At the DFT (LDA) level, intermetallic Ca4HgPb2 (R-3m, rhombohedral) shows a formation energy per atom of -0.7 eV per atom.
According to DFT-PBEsol, BaMg2N4SrZn2 (Amm2, orthorhombic) has a cell volume per atom of 17 Å^3/atom.